Computed values

Ta3Ti3Ge2Si in P-62m / PBEsol / lowest optical phonon at the zone centre (negative if imaginary): 92.30 cm⁻¹
ScYO₂ (scandium yttrium oxide) in R3̄m, No. 166 / MACE-MPA-0 (machine-learned potential) / formation energy: -2.90 eV per atom
MgCdSeTe in R3m / PET-OMat-S (machine-learned potential) / formation energy: -0.80 eV per atom
InAl₃As₂Sb₂ in Pm, No. 6 / LMBJ / hole mass (harmonic mean over directions): 0.257 m_e
ZrTiAg intermetallic in I4mm, No. 107, uniaxial strain ∥ [100]: +2% / PBEsol / density of states within about 0.2 eV of the Fermi level: 0.660 states/eV per atom / mean Fermi velocity: 3.333 10⁵ m/s / energy relative to the unstrained cell: 2.056 meV/atom / uniaxial stress, positive in tension: 1.938 GPa
KRbLaBiSe₄ in P2/m, No. 10 / r2SCAN+SOC / volume: 32.6 Å³ per atom
RuRh₂Zn intermetallic in Cmmm, No. 65 / r2SCAN / volume: 13.6 Å³ per atom
ZnGaAlS₄ (zinc gallium aluminum sulfide) in I4̄, No. 82 / PBEsol (remark: without LO-TO splitting) / highest zone-center phonon: 445 cm⁻¹